Simulation summary

formula	space group	functional	result
NbTiLaO₆	P3̄1c	DFT-r2SCAN	mean Bader basin volume (La) 19.2 Å³; mean Bader basin volume (Ti) 6.8 Å³; mean Bader basin volume (Nb) 8.8 Å³; mean Bader basin volume (O) 14.5 Å³
CeSr₃Na₂S₆	C2/m	r2SCAN+rVV10	nearest neighbours (Ce–S) 2.75 Å; nearest neighbours (Na–S) 2.93 Å; nearest neighbours (Sr–S) 2.93 Å
Pt₇Ni₂Co₂	P1̄	DFT-r2SCAN	states at Fermi level with spin-orbit coupling 0.85 per eV per atom; cohesive energy with spin-orbit coupling 5.05 eV/atom
Sr2RhPd3Sn4	P-4m2	DFT-r2SCAN	colour CIELAB (L*) 82; colour CIELAB (a*) 1; colour CIELAB (b*) 13; colour CIELAB (C*) 13
Rb3CaCe3S8	R-3m	r2SCAN+rVV10	states at the Fermi level 0.93 per eV per atom
Am₂LiFrO₄	Cmcm	DFT-r2SCAN	calculated whole band gap of the insulating spin 4.30 eV
Co₂Na₄K₂O₅	P4₂/mnm	r2SCAN+U	field gradient Vzz (K) -2.18 ×10²¹ V/m²; field gradient's asymmetry (K) 0.90; quadrupole coupling size (K) 3.18 MHz; highest NQR line (K) 1.79 MHz; field gradient Vzz (Co) 4.14 ×10²¹ V/m²; field gradient's asymmetry (Co) 0.52
FeV₅P₆O₂₄	P1	r2SCAN+U shifted to the HSE06 gap	refractive index at 589 nm (at 57° from a) 0.68; refractive index at 589 nm (at 57° from b) 1.79; refractive index at 589 nm (at 33° from a) 1.92
H₃OF	Pnma	DFT-HSE06	calculated least direct gap 9.19 eV; calculated band gap with spin-orbit coupling 9.19 eV
Ga₈Mn₄Ca	I4/mmm	DFT-r2SCAN	field gradient Vzz (Ca) 2.16 ×10²¹ V/m²; field gradient's asymmetry (Ca) 0.05; quadrupole coupling size (Ca) 2.14 MHz; highest NQR line (Ca) 0.457 MHz; field gradient Vzz (Mn) -4.85 ×10²¹ V/m²; field gradient's asymmetry (Mn) 0.38
Zn₄VZr	F4̄3m	DFT-r2SCAN	log moment slope with log volume 1.13; hydrostatic bulk modulus 115 GPa
PuHoK₂O₆	Fm3̄m	DFT-r2SCAN	nearest neighbours (Pu–O) 2.00 Å; nearest neighbours (Ho–O) 2.23 Å; nearest neighbours (K–O) 2.99 Å
Zn₅Au₇Y	Imm2	DFT-r2SCAN	electrons per atom (filled shells, Y 4d) 2.3; band centre from the Fermi level (filled shells, Y 4d) -3.19 eV; electrons per atom (filled shells, Au 5d) 9.7; band centre from the Fermi level (filled shells, Au 5d) -4.86 eV; electrons per atom (filled shells, Zn 3d) 10; band centre from the Fermi level (filled shells, Zn 3d) -7.83 eV
calcium zirconium selenide	P6₃/mmc	r2SCAN+rVV10	mean Bader charge (Ca) 1.64 e; mean Bader charge (Zr) 1.95 e; mean Bader charge (Se) -1.20 e
PaTe₂Cl₂	C2/m	r2SCAN+rVV10	states at the Fermi level 0.41 per eV per atom
In5Ga2Bi2	Cmce	r2SCAN+rVV10	states at the Fermi level per eV per atom of its element (In 5s) 0.14; states at the Fermi level per eV per atom of its element (In 5p) 0.27; states at the Fermi level per eV per atom of its element (Ga 4s) 0.088; states at the Fermi level per eV per atom of its element (Ga 4p) 0.33; states at the Fermi level per eV per atom of its element (Bi 6s) 0.033; states at the Fermi level per eV per atom of its element (Bi 6p) 0.55